Calculated properties

NbVS₄ (No. 6); r²SCAN+rVV10; elastic tensor component C46: 2.6 GPa
SrCaMg4Pt2 (Amm2); DFT-r2SCAN; elastic tensor component C44: 28.3 GPa; elastic tensor component C55: 21.7 GPa; elastic tensor component C66: 28.7 GPa
Ti₆BSb₂ (No. 189); DFT-r2SCAN; elastic tensor component C11: 246 GPa; elastic tensor component C12: 86.7 GPa; elastic tensor component C13: 85.3 GPa; elastic tensor component C33: 187 GPa; elastic tensor component C44: 91.3 GPa
Ti₃P (No. 82); DFT-r2SCAN; elastic tensor component C16: 3.2 GPa
MgCo₂In₅ (No. 84); DFT-r2SCAN; elastic tensor component C11: 150 GPa; elastic tensor component C12: 42.4 GPa; elastic tensor component C13: 60.7 GPa; elastic tensor component C33: 110 GPa; elastic tensor component C44: 62.7 GPa; elastic tensor component C66: 50.1 GPa
Nb3O7F (Cm); DFT-r2SCAN; elastic tensor component C11: 399 GPa; elastic tensor component C12: 159 GPa; elastic tensor component C13: 67.9 GPa; elastic tensor component C22: 383 GPa; elastic tensor component C23: 74.2 GPa; elastic tensor component C33: 274 GPa
ZrPO₄ (No. 8); DFT-r2SCAN; elastic tensor component C46: -12.7 GPa
BaTm2S4 (Pnma); r²SCAN+rVV10; elastic tensor component C44: 45.6 GPa; elastic tensor component C55: 33.4 GPa; elastic tensor component C66: 39.2 GPa
Ba₃SiF (No. 12); r²SCAN+rVV10; elastic tensor component C46: 2.2 GPa
Ca2AgSi (R3m); r²SCAN+rVV10; elastic tensor component C11: 84.5 GPa; elastic tensor component C12: 20.9 GPa; elastic tensor component C13: 15.3 GPa; elastic tensor component C33: 30.0 GPa; elastic tensor component C44: 8.7 GPa; elastic tensor component C14: 2.3 GPa
NiRh2B2 (C2/c); DFT-r2SCAN; elastic tensor component C11: 392 GPa; elastic tensor component C12: 189 GPa; elastic tensor component C13: 200 GPa; elastic tensor component C22: 229 GPa; elastic tensor component C23: 278 GPa; elastic tensor component C33: 418 GPa
NbS₄I (No. 15); r²SCAN+rVV10; elastic tensor component C44: 8.8 GPa; elastic tensor component C55: 21.5 GPa; elastic tensor component C66: 0.6 GPa; elastic tensor component C15: -0.2 GPa; elastic tensor component C25: -2.0 GPa; elastic tensor component C35: -37.9 GPa